When an O atom (neighbours Zn at 1.96 Å (which has 5 O), Zn at 2.01 Å (4 O), In at 2.11 Å (5 O), Ga at 2.18 Å (5 O); 3.49 Å from the defect) at an O vacancy holding one H (charge 0; as H on metal; the missing O was bonded to 2 In, 1 Ga and 1 Zn; nearest metals Ga at 2.1 Å, In at 2.2 Å, Zn at 2.3 Å, In at 2.3 Å and Zn at 3.3 Å) in InGaZnO4 in the amorphous phase is calculated with LAK on r2SCAN geometries (remark: not checked against measurements; a learned potential made the glass; the structure isn't a minimum in HSE06; it may ionize in a larger cell; this form is never the stable one in HSE06), the isotropic ¹⁷O hyperfine coupling is -82.0 MHz, the principal ¹⁷O hyperfine value (smallest in size) is -70.0 MHz, the principal ¹⁷O hyperfine value (middle in size) is -71.0 MHz and the principal ¹⁷O hyperfine value (largest in size) is -106 MHz.
We ran r2SCAN+rVV10 on the reaction MoO2Cl2 → MoOCl2* + O* at a full inhibitor layer of aniline (bound by aniline → C6H6N* + H*; 4.5 per nm²) on bare (001) face of TiSi2 in the C54 structure (Strukturbericht notation) (A = 1.57 nm² per cell) (remark: the slab has a lower form) and found that its reacting Mo-O distance at the transition state is 2.64 Å and its reacting O-Ti distance at the transition state is 2.06 Å.
When MoCp adsorbed on Mo(110) precovered with 10.7 O per nm² (1.12 nm² cell) is calculated with r2SCAN+rVV10//rev-vdW-DF2 (remark: the same calculation in rev-vdW-DF2 missed its lab check on clean surfaces; the layer has a lower arrangement that the search missed; it binds differently on the clean surface), the change in adsorption energy from the clean surface (positive if weaker) is 0.21 eV.
We ran ωB97X-D3(BJ) on gaseous Zr(OiPr)2 (name: diisopropoxozirconium) (remark: a ground state's spin is unsure) and found that its Hirshfeld charge on the Zr atom is 0.34 e and its Hirshfeld charge on each isopropoxo ligand is -0.17 e.